Computed values

1. AcAg₂Zn₃ [P6/mmm, No. 191]: r2SCAN density of states at the Fermi energy including spin-orbit interaction 0.50 per eV per atom
2. HfZrP₂ [P-3m1, No. 164]: r2SCAN imaginary part of the interband dielectric function at 0.5 eV 47, imaginary part of the interband dielectric function at 0.75 eV 39, imaginary part of the interband dielectric function at 1 eV 33, imaginary part of the interband dielectric function at 1.25 eV 31, imaginary part of the interband dielectric function at 1.5 eV 26, imaginary part of the interband dielectric function at 2 eV 19